1. Ca3LaSn2 (P-3m1): PET-MAD-S 1.6 (machine-learned potential) (remark: doubtful: the cell and its end members may not have kept one structure) energy of mixing from La2Sn and Ca2Sn in the P63/mmc structure 30.06 meV/atom